cubic AlVO$_{4}$ in No. 216, (001) plane strained biaxially by -1% / DFT (r2SCAN) / E$_{strain}$: 1.021 meV/atom / half-trace of the in-plane stress tensor (compression negative): -0.780 GPa